Simulation summary

## B2Ir5Mg2Mn (space group P4/mbm)
optB88-vdW results
remark: not the ground state
density of states N(E) averaged over approximately EF ± 0.4 eV: 0.363 states/eV per atom
spin polarization near EF: 35.82 %
maximum site-projected spin moment: 2.773 μB

## CGe5Sn2 (space group Pm)
vdW-DF2 results
density of states N(E) averaged over approximately EF ± 0.4 eV: 0.178 states/eV per atom

## Si5C3 (space group P3m1), neutral Li interstitial, 32-atom cell
GFN1-xTB (tight binding) results
density of states N(E) averaged over approximately EF ± 0.4 eV: 0.111 states/eV per atom

## Au8Ag3Ga2 (space group Cmmm)
r²SCAN results
density of states N(E) averaged over approximately EF ± 0.4 eV: 0.295 states/eV per atom

## GeNi2S4 (space group Fd-3m)
r²SCAN results
density of states N(E) averaged over approximately EF ± 0.4 eV: 0.699 states/eV per atom

## Ca2PtSi (space group R3m), neutral Si_Pt, 28-atom cell
r²SCAN+SOC results
density of states N(E) averaged over approximately EF ± 0.4 eV: 0.588 states/eV per atom

## GeSiTa2V2 (space group P4mm)
TPSS results
density of states N(E) averaged over approximately EF ± 0.4 eV: 0.554 states/eV per atom

## Au5SbSi (space group P4/mmm), In_Au (12-fold site), 1 in 20
N12 results
density of states N(E) averaged over approximately EF ± 0.4 eV: 0.276 states/eV per atom

## Ge2Pt2Y (space group P4/nmm), neutral V_Ge (5-fold site), 30-atom cell
vdW-DF3-opt2 results
density of states N(E) averaged over approximately EF ± 0.4 eV: 0.520 states/eV per atom

## SrPt2Cd4 (space group P42/mnm), Ni substituting for Pt, 1 in 8
r²SCAN+rVV10 results
density of states N(E) averaged over approximately EF ± 0.4 eV: 0.367 states/eV per atom

## MoSe8TiW2 (space group Cm), Zr_W (site 2 of 2), 1 in 4
HSE06+D3(BJ) results
remark: doubtful: the cells may differ in a second way, such as a distortion that only some of them made, so their differences needn't come from the stated change
density of states N(E) averaged over approximately EF ± 0.4 eV: 0.295 states/eV per atom

## La3Ru2Zn9 (space group C2/m)
r²SCAN+D3(BJ) results
density of states N(E) averaged over approximately EF ± 0.4 eV: 0.591 states/eV per atom

## Sc3SiTe2 (space group C2/m), I_Te (site 2 of 3), 1 in 12
LDA results
density of states N(E) averaged over approximately EF ± 0.4 eV: 0.449 states/eV per atom

## AlB2-type B2Yb
HSE06 results
density of states N(E) averaged over approximately EF ± 0.4 eV: 0.513 states/eV per atom

## Co5CuAl6 (space group Cmmm), neutral Al vacancy (next to 6 Al, 6 Co and 2 Cu), 36-atom cell
PBEsol results
density of states N(E) averaged over approximately EF ± 0.4 eV: 0.538 states/eV per atom
total spin magnetic moment of the cell: 0.000 μB
maximum site-projected spin moment: 0.000 μB
spin polarization near EF: 1.55 %

## Y2V2O7 (space group Fd-3m)
r²SCAN+rVV10 results
density of states N(E) averaged over approximately EF ± 0.4 eV: 0.232 states/eV per atom
spin polarization near EF: 99.96 %
maximum site-projected spin moment: 0.894 μB

## Al7Co (space group P2/m)
LDA results
density of states N(E) averaged over approximately EF ± 0.4 eV: 0.466 states/eV per atom

## CrRh2Ni5 (space group Pbam)
rVV10 results
density of states N(E) averaged over approximately EF ± 0.4 eV: 1.510 states/eV per atom

## Hf6NiSe2 (space group P31m)
r²SCAN+rVV10 results
density of states N(E) averaged over approximately EF ± 0.4 eV: 0.548 states/eV per atom

## AuBiSr2 (space group P4/mmm), neutral V_Sr, 32-atom cell
PBEsol results
density of states N(E) averaged over approximately EF ± 0.4 eV: 0.342 states/eV per atom

## AuIn2Ti (space group P4/mmm), Pb_In, 1 in 16
SOGGA results
density of states N(E) averaged over approximately EF ± 0.4 eV: 0.545 states/eV per atom

## Cu4ScSn (space group F-43m), Zn_Cu, 1 in 16
PBEsol results
density of states N(E) averaged over approximately EF ± 0.4 eV: 0.599 states/eV per atom

## LaP2Rh2 (space group Fmmm), As_P (4-fold site), 1 in 12
SOGGA results
density of states N(E) averaged over approximately EF ± 0.4 eV: 0.420 states/eV per atom

## CTaTi (space group R3m), neutral V_Ti (site 1 of 2), 24-atom cell
LDA results
density of states N(E) averaged over approximately EF ± 0.4 eV: 0.556 states/eV per atom